Calculated properties

Task: estimate the MACE-MPA-0 (machine-learned potential) result for Al4Ga2Sb5As [R3].
Answer: formation energy from the elements -0.2 eV atom⁻¹